Simulation summary

| Crystal | Space group | Case | Functional | Remark | Isotropic ²⁷Al HFCC [MHz] | ²⁷Al anisotropic hyperfine constant b (A∥ = a + 2b) [MHz] |
|---|---|---|---|---|---|---|
| wurtzite AlN | - | Tc replacing Al, charge -1, spin 5/2, about C3v symmetry, nucleus: Al with 4 N at 1.89 Å, 5.05 Å from the atom with the most spin | DD-PBE0 on HSE06 geometries | the isotropic part lacks core polarization | 3.18 | 0.34 |
| alpha-Al₂O₃ | R3̄c | C replacing Al complexed with Zr replacing Al, charge -1, spin 1/2, about C1 symmetry, nucleus: Al with 6 O at 1.81 to 1.97 Å, 2.68 Å from the atom with the most spin | r2SCAN on HSE06 geometries | this charge is never the stable one; the isotropic part lacks core polarization | 62.2 | 2.87 |